First-principles data

formula	space group	functional	remark	result	measured
L12 LaPd3	Pm-3m	r2SCAN	-	mean Fermi velocity 7.873 10⁵ m/s	-
orthorhombic BaSi	#63	PBEsol	doubtful	mean Fermi velocity 3.261 10⁵ m/s	-
cubic PtAg₃	#221	r2SCAN	-	mean Fermi velocity 9.363 10⁵ m/s	-
TaCo2Ag	Fm-3m	PBE	-	mean Fermi velocity 3.318 10⁵ m/s	-
L21 InCo₂Fe	-	PW91	-	mean Fermi velocity 5.441 10⁵ m/s; largest spin moment on one atom 2.800 μB	-
orthorhombic SnCa	#63	PBEsol	doubtful	mean Fermi velocity 3.910 10⁵ m/s	-
cubic Sn₃Y	-	PW91	-	mean Fermi velocity 7.253 10⁵ m/s	-
orthorhombic CoFe₂	#69	PBEsol	-	mean Fermi velocity 3.542 10⁵ m/s; spin polarisation near the Fermi level -29.65 %; largest spin moment on one atom 2.433 μB	-
beta-ZrSi	-	PBEsol	doubtful	mean Fermi velocity 4.866 10⁵ m/s	-
orthorhombic NiCoFe₂	#47	PBEsol	-	mean Fermi velocity 2.857 10⁵ m/s; largest spin moment on one atom 2.467 μB	-
Heusler FeCo2Ge	Fm-3m	PBEsol	-	mean Fermi velocity 2.504 10⁵ m/s; largest spin moment on one atom 2.749 μB	-
CoFe	R-3m	PBEsol	-	mean Fermi velocity 2.676 10⁵ m/s; largest spin moment on one atom 2.235 μB	CoFe (Pm-3m): ordered moment 2.9 μB (for Fe, ordered alloy, neutron diffraction and magnetometer)
trigonal BaSi₂	#164	r2SCAN	doubtful	mean Fermi velocity 5.709 10⁵ m/s	-
rhombohedral MnEuO₂	#166	PBE	not the ground state	mean Fermi velocity 1.343 10⁵ m/s; largest spin moment on one atom 6.465 μB	-
hexagonal SnGaAg₂	#187	r2SCAN	doubtful	mean Fermi velocity 9.695 10⁵ m/s	-
orthorhombic SnInAg	#38	PBE	-	mean Fermi velocity 11.23 10⁵ m/s	-
tetragonal PdIr	#123	PBE	doubtful	mean Fermi velocity 3.899 10⁵ m/s	-
orthorhombic WMg	#65	PBE	doubtful	mean Fermi velocity 4.351 10⁵ m/s	-
ZrN	P63/mmc	optB86b-vdW	doubtful	mean Fermi velocity 4.789 10⁵ m/s	-
hcp Hf	#194	LDA	doubtful	mean Fermi velocity 3.421 10⁵ m/s	-
hcp Co	#194	LDA	doubtful	mean Fermi velocity 3.416 10⁵ m/s	-
hcp Rh	#194	PBE	doubtful	mean Fermi velocity 3.885 10⁵ m/s	-
orthorhombic NbTaAsP	#44	RPBE	doubtful	mean Fermi velocity 3.225 10⁵ m/s	-
tetragonal GaAgAuCo	#99	vdW-DF-C09	-	mean Fermi velocity 4.781 10⁵ m/s	-